First-principles data

r²SCAN with HSE06 band edges predicts that N at the O position (N_O) in Ga2ZnO4 (Imma) (Wyckoff site 8i, x = 0.24, y = 0.25, z = 1.0) has an unpaired electron count at charge 0 of 1 and an unpaired electron count at charge -1 of 0.00.

r²SCAN with HSE06 band edges gives Zr on Y's site in Y4Si2O7S3 (I41/amd) (site 16g at 0.17 0.42 0.88) (remark: further charges may be stable) an unpaired electron count at charge +1 of 0.00 and an unpaired electron count at charge 0 of 1.

r²SCAN with HSE06 band edges predicts that F at the O position (F_O) in titanite (TiCaSiO5) (C2/c) (Wyckoff position 4e at (0, 0.07, 0.25)) (remark: further charges may be stable; Its formation energy is below zero at every Fermi level, so either the crystal takes up this defect in bulk, or a competing phase that would limit it isn't listed) has an unpaired electron count at charge +1 of 0.00 and an unpaired electron count at charge 0 of 1.

r²SCAN with HSE06 band edges predicts that Co at the Cu position (Co_Cu) in stannite CdCu2GeSe4 (I-42m) (remark: further charges may be stable) has an unpaired electron count at charge +1 of 3 and an unpaired electron count at charge 0 of 2.

r²SCAN with HSE06 band edges predicts that La at the Sr position (La_Sr) in SrZn2As2O8 (P21/c) has an unpaired electron count at charge +1 of 0.00, an unpaired electron count at charge 0 of 1 and an unpaired electron count at charge -1 of 0.00.

r²SCAN with HSE06 band edges gives C on N's site in Ba3NF3 (P21/m) an unpaired electron count at charge +1 of 2, an unpaired electron count at charge 0 of 1 and an unpaired electron count at charge -1 of 0.00.

r²SCAN with HSE06 band edges predicts that Sn at the Ga position (Sn_Ga) in GaP (remark: further charges may be stable) has an unpaired electron count at charge +1 of 0.00 and an unpaired electron count at charge 0 of 1.

r²SCAN with HSE06 band edges predicts that C at the O position (C_O) in Li4GeO4 (Cmcm) (8g site at (0.2, 0.54, 0.25)) (remark: further charges may be stable) has an unpaired electron count at charge +4 of 0.00, an unpaired electron count at charge +2 of 0.00, an unpaired electron count at charge 0 of 2 and an unpaired electron count at charge -1 of 1.